First-principles data

1. CaLaZn₄ (Imm2, #44): GGA-PBEsol energy of formation -0.31 eV per atom
2. NbOCl₂Br (C2/m, #12): rVV10 energy of formation -1.83 eV per atom
3. Bi₂S₂Te (C2/m, #12): GGA-PBEsol (remark: doubtful: it includes the strain energy of another functional's geometry) energy of formation -0.27 eV per atom
4. Ca₃BiBrCl₂ (P4/mmm, #123): PET-OMAD-S (machine-learned potential) energy of formation -1.78 eV per atom
5. Mg₆La₄CdAg (Fmm2, #42): BEEF-vdW energy of formation -0.17 eV per atom
6. Al2SnSi3O11 (P1): r2SCAN+D3(BJ) energy of formation -2.79 eV per atom
7. W₃Cr (Cmmm, #65): HSE energy of formation 0.33 eV per atom
8. Zr₂PdNiZn₂In₂ (P4̄m2, #115): GGA-PBEsol energy of formation -0.41 eV per atom
9. NaSrAlF6 (P312): r²SCAN energy of formation -3.82 eV per atom
10. Ta₃ZrN₄ (P6̄m2, #187): SCAN (remark: doubtful: it includes the strain energy of another functional's geometry) energy of formation -1.35 eV per atom
11. NaTlCu₂Te₂ (P3̄m1, #164): GGA-PBEsol energy of formation -0.28 eV per atom
12. In3GaAs3Sb (R3m): SG4 energy of formation -0.13 eV per atom